{"compound": "(11-20) Zr6CoAs2 surface", "space_group": "P-62m", "system": "Zr termination above 2 Zr", "method": "r2SCAN", "WF [eV]": 3.80}
{"compound": "(010) Sc3Sb2Se surface", "space_group": "Immm", "system": "Sc3Sb2Se termination above Sc3Sb2Se", "method": "r2SCAN", "WF [eV]": 3.54}
{"compound": "(010) W3B surface", "space_group": "Cmcm", "system": "B termination above 2 W", "method": "r2SCAN", "WF [eV]": 4.74}
{"compound": "(001) CsHg surface", "space_group": "P-1", "system": "Hg termination above Cs", "method": "r2SCAN", "WF [eV]": 2.11}
{"compound": "(11-20) Hf2Co12P7 surface", "space_group": "P-6", "system": "Hf (out of Hf2P) termination above CoP and P", "method": "r2SCAN", "WF [eV]": 3.96}
{"compound": "(010) orthorhombic Ag3Sn surface", "system": "2 Ag termination above AgSn", "method": "r2SCAN", "WF [eV]": 4.24}
{"compound": "(02-21) MnIn4SnS8 surface", "space_group": "R3m", "system": "2 S (out of 3 S) termination above S", "method": "r2SCAN", "WF [eV]": 5.13}
{"compound": "(110) Ni2CuAl3 surface", "space_group": "P4/mmm", "system": "Ni2CuAl3 termination above Ni2CuAl3", "method": "r2SCAN", "WF [eV]": 4.79}
{"compound": "(010) NbNiB surface", "space_group": "Cmcm", "system": "Ni termination above Nb", "method": "r2SCAN", "WF [eV]": 4.96}
{"compound": "(001) Ba3Ti2S7 surface", "space_group": "I4/mmm", "system": "S termination above Ba", "method": "r2SCAN", "WF [eV]": 3.98}
{"compound": "Mo5B2P", "space_group": "I4/mcm", "system": "(110) surface, ending in half a plane of Mo over Mo2P2", "method": "r2SCAN", "WF [eV]": 4.15}
{"compound": "Ho3FeB7", "space_group": "Cmcm", "system": "(010) surface, ending in 2 B over 2 Ho", "method": "r2SCAN", "WF [eV]": 3.62}